DFT results

| formula | space group | system | functional | remark | result |
|---|---|---|---|---|---|
| tetragonal zircon BiVO4 | I41/amd | +0.8% uniaxial strain along [100] | DFT-PBEsol | - | E_strained − E_unstrained 0.465 meV atom⁻¹; stress along the uniaxial loading direction (positive for tension) 1.291 GPa |
| monoclinic Cd3SbBr2Cl | Pm, no. 6 | - | DFT-PBEsol | without LO-TO splitting | highest optical phonon frequency at Γ 238 1/cm |